TiVW (P4/nmm), (100) surface, 6.2 Å film | LDA | work function 3.37 eV
rhombohedral Ni3Se2 (R32), (0001) surface, 9.5 Å film | PBEsol | work function 5.21 eV
Zr₂HfCN₂(110) surface (I4/mmm), 4.6 Å film | HSE06 | work function 2.37 eV
Mn3Co7 (P4/mmm), (101) surface, 9.6 Å film | r2SCAN (remark: not the ground state; doubtful) | work function 4.32 eV